compound & system & method & remark & P$_{ion}$ (formal charges) [μC/cm²] \\
\hline
anatase-type TiO$_{2}$–SiO$_{2}$ superlattice with (001) stacking & 5 and 1 cation planes in turn, stress-free, space group I-4m2, the ideal anatase cell's axes a ≤ b & r2SCAN+rVV10 & not checked against measurements; functionals give different space groups & 0.0 \\
BaTiO$_{3}$ in the perovskite structure with 1 H_i and 1 Ti-site Ga per 8 f.u. & lowest arrangement found, stress-free, space group P1, pseudocubic axes a ≤ b ≤ c & LDA & not checked against measurements; the cell is polar, so this may be a frozen ferroelectric's response; includes local shifts around the defects & 13.6 \\
perovskite SrTiO$_{3}$ with 4 Sr replaced by Ca and 4 Ti by Zr in a supercell of 8 formula units & one quasi-random cell, stress-free, space group P1, pseudocubic axes a ≤ b ≤ c & LDA & not checked against measurements; the perovskite cell's tilts and polarity may come from its cation order; the cell is polar, so this may be a frozen ferroelectric's response; omits the quantum motion that keeps real SrTiO3 non-polar; includes local shifts around the defects & 6.2 \\
rock-salt BaO with 1 Ca for Ba in 16 formula units & stress-free, space group R3m, pseudocubic axes a ≤ b ≤ c & r2SCAN+rVV10 & not checked against measurements; the cell is polar, so this may be a frozen ferroelectric's response; includes local shifts around the defects & 3.6 \\
Cd-substituted perovskite CaTiO$_{3}$ (1 Cd on Ca sites per 8 formula units) & stress-free, space group Pm, pseudocubic axes a ≤ b ≤ c & PBEsol & not checked against measurements; the perovskite cell's tilts and polarity may come from its cation order; the cell is polar, so this may be a frozen ferroelectric's response; includes local shifts around the defects & 11.6 \\
rutile-type TiO$_{2}$ with 1 Ga and 1 P substituted on the Ti sublattice per 16-formula-unit cell & lowest arrangement found, stress-free, space group P1, the ideal rutile cell's axes a ≤ b & r2SCAN+rVV10 & not checked against measurements; the rutile cell can't hold a distortion that may lower it; the cell is polar, so this may be a frozen ferroelectric's response; undoped rutile TiO2 comes out much too soft; includes local shifts around the defects & 14.6 \\
Pb-substituted perovskite CaTiO$_{3}$ (1 Pb on Ca sites per 8 formula units) & stress-free, space group Pm, pseudocubic axes a ≤ b ≤ c & PBEsol & not checked against measurements; the perovskite cell's tilts and polarity may come from its cation order; the cell is polar, so this may be a frozen ferroelectric's response; includes local shifts around the defects & 11.9 \\
BaTiO$_{3}$ perovskite with 2 N on O sites and 1 oxygen vacancy per 8 f.u. & lowest arrangement found, stress-free, space group P1, pseudocubic axes a ≤ b ≤ c & LDA & not checked against measurements; the cell is polar, so this may be a frozen ferroelectric's response; includes local shifts around the defects & 14.3 \\
perovskite SrTiO$_{3}$ with 4 Sr replaced by Ca and 4 Ti by Hf in a supercell of 8 formula units & one quasi-random cell, stress-free, space group P1, pseudocubic axes a ≤ b ≤ c & LDA & not checked against measurements; the perovskite cell's tilts and polarity may come from its cation order; the cell is polar, so this may be a frozen ferroelectric's response; omits the quantum motion that keeps real SrTiO3 non-polar; includes local shifts around the defects & 7.0 \\
a (001) superlattice of perovskite SrTiO3 and SrZrO3 & 2 and 2 cation planes in turn, stress-free, space group Pmc21, pseudocubic axes a ≤ b & PBEsol & not checked against measurements; the cell is polar, so this may be a frozen ferroelectric's response; omits the quantum motion that keeps real SrTiO3 non-polar & 13.9 \\
TiO$_{2}$:Bi,F (rutile, 1 Bi_Ti + 1 F_O in 16 f.u.) & lowest arrangement found, stress-free, space group P1, the ideal rutile cell's axes a ≤ b & PBEsol & not checked against measurements; the rutile cell can't hold a distortion that may lower it; functionals disagree on whether it's polar; the cell is polar, so this may be a frozen ferroelectric's response; undoped rutile TiO2 comes out much too soft; includes local shifts around the defects & 11.1 \\
perovskite BaTiO3 with 2 Ca for Ba and 2 Zr for Ti in 8 formula units & one quasi-random cell, stress-free, space group Cm, pseudocubic axes a ≤ b ≤ c & r2SCAN+rVV10 & not checked against measurements; the cell is polar, so this may be a frozen ferroelectric's response; its symmetry isn't settled; includes local shifts around the defects & 30.7 \\
perovskite BaTiO3 with 4 K for Ba and 4 Nb for Ti in 8 formula units & one quasi-random cell, stress-free, space group Cc, pseudocubic axes a ≤ b ≤ c & r2SCAN+rVV10 & not checked against measurements; the cell is polar, so this may be a frozen ferroelectric's response; includes local shifts around the defects & 10.5 \\
rs-MgO (16-f.u. supercell, 4 Mg replaced with Be) & one quasi-random cell, (001) film clamped to the lattice of VN, space group P1, pseudocubic axes a ≤ b & LDA & not checked against measurements; the film keeps a shear from its dopants' order; includes local shifts around the defects & 47.4 \\